Simulation summary

(0001) face of beta-Si3N4 bearing 6.0 NH2 and 6.0 NH species per square nanometre, surface N atom (bonded to H and Si, and to Hf of the adsorbate; 0.1 Å above the adsorbate-free surface's top heavy atom; one of 2 alike) beside the adsorbed product of the step N-H* + N-Hf(NEtMe)3* → (N)2Hf(NEtMe)2* + HNEtMe (earlier: Hf(NEtMe)4 binds at N-H and loses NEtMe as HNEtMe), surface concentration Γ = 0.67 nm⁻²; PBEsol ΔSCF on r2SCAN+rVV10 geometries (remark: its lab check passed, but had no case like this; the product may have lower forms); core-level N 1s binding energy (from the vacuum level of the adsorbate-free surface, calibrated to one measured line) 400.67 eV; core-level N 1s binding-energy shift (relative to the substrate's own line) 0.12 eV